At the DFT (PBE) level, an antimony-on-silicon substitution (site 7 of 13) in GeSi13 (R3m, rhombohedral) (2.56% Sb substitution) shows a unit-cell edge length a of 3.896 Å, a c of 66.68 Å, an avg. dopant–NN distance (4 neighbors) of 2.597 Å and a volume change per atom of 1.165 %.

According to DFT (PBEsol), Cu2CdTiS4 (I-42m, tetragonal) has a unit-cell edge length a of 5.437 Å and a c of 10.55 Å.